Calculated properties

compound & space group & functional & calculated band gap [eV] & observed \\
\hline
K3SiTe3 & C2/m & hybrid DFT (HSE06) & 2.6 & - \\
U2N2S & P-3m1 & hybrid DFT (HSE06) & 1.1 & - \\
LaMgSi & #62 & DFT (r2SCAN) & 0.0 & - \\
KBe$_4$P$_3$ & #123 & hybrid DFT (HSE06) & 1.3 & - \\
K$_2$CuP & #63 & hybrid DFT (HSE06) & 1.9 & - \\
Bi2Te3 & C2/m & GW (G₀W₀@r2SCAN) & 0.6 & Bi2Te3 (phase not stated): band gap 0.13 eV (single crystal, 298 K, indirect, from absorption edge shape, optical transmission) \\
Ta$_2$FeSi$_2$ & #12 & hybrid DFT (HSE06) & 0.0 & - \\
K$_4$La$_3$CeTe$_8$ & #166 & r2SCAN+rVV10 & 1.1 & - \\